At the r2SCAN+rVV10 shifted to the HSE06 gap level, AgZrCl$_6$ (space group C2/m, #12) shows a refractive index at 589 nm (at 51° from c) of 1.69, a refractive index at 589 nm (at 29° from a) of 2.09 and a refractive index at 589 nm (along b) of 2.62.

At the r2SCAN+rVV10 shifted to the HSE06 gap level, La3CuSnSe7 (space group P6_3) shows a refractive index at long wavelengths of 2.77, an electronic permittivity of 7.67, a refractive index at 589 nm of 3.06, a birefringence at long wavelengths of 0.059, a birefringence at 589 nm of 0.076 and an onset of direct absorption at 1 per μm of 2.51 eV.

According to r²SCAN, ScNbRh$_6$ (space group P$\bar{6}$m2, #187) has a plasma frequency of 4.95 eV, a rms Fermi velocity of 4.59 ×10⁵ m/s, a resistivity times mean free path of 10.0 ×10⁻¹⁶ Ω m², a lowest plasma frequency of 4.93 eV, a highest plasma frequency of 4.99 eV and a resistivity times mean free path along best axis of 9.51 ×10⁻¹⁶ Ω m².

At the r²SCAN level, LaPd10Pt2 (space group Fmmm) shows a mean Bader basin volume (La) of 20.1 Å³, a mean Bader basin volume (Pd) of 16.3 Å³ and a mean Bader basin volume (Pt) of 17.0 Å³.

According to r²SCAN, LaAu$_8$Zn$_4$ (space group I4/mmm, #139) has a quadrupole coupling size (Zn) of 6.53 MHz and a highest NQR line (Zn) of 1.75 MHz.

At the HSE06 level, KCaAsI$_6$ (space group P312, #149) shows a theoretical band gap of 3.2 eV.

At the r²SCAN level, Sr$_2$NiPdAl$_4$ (space group Amm2, #38) shows an electrons per atom (filled shells, Ni 3d) of 9.0, a band centre from the Fermi level (filled shells, Ni 3d) of -1.99 eV, an electrons per atom (filled shells, Pd 4d) of 9.4, a band centre from the Fermi level (filled shells, Pd 4d) of -3.91 eV, an electrons per atom (filled shells, Al 3p) of 2.5 and a band centre from the Fermi level (filled shells, Al 3p) of -2.61 eV.

At the r²SCAN level, Mg$_3$IrIn (space group P2$_1$/m, #11) shows a reflectance (450 nm) of 56 %, a reflectance (550 nm) of 55 %, a reflectance (633 nm) of 55 % and a reflectance (650 nm) of 55 %.

At the r²SCAN level, Cs$_2$BaCeO$_4$ (space group P2/m, #10) shows a formation energy of -2.6 eV/atom.

At the r²SCAN level, Cs$_2$NpO$_2$F$_4$ (space group C2/m, #12) shows a net magnetic moment of 0.1 μB/atom.

According to r²SCAN, TiV$_3$Zn$_2$C$_2$ (space group P3m1, #156) has a nearest neighbours (V–C) of 2.00 Å, a nearest neighbours (Ti–C) of 2.08 Å and a nearest neighbours (V–Zn) of 2.73 Å.

At the r²SCAN level, WCoPt$_6$ (space group C2/m, #12) shows an electrons per atom (filled shells, W 5d) of 4.8, a band centre from the Fermi level (filled shells, W 5d) of -3.74 eV, an electrons per atom (filled shells, Co 3d) of 7.6, a band centre from the Fermi level (filled shells, Co 3d) of -2.70 eV, an electrons per atom (filled shells, Pt 5d) of 8.9 and a band centre from the Fermi level (filled shells, Pt 5d) of -3.72 eV.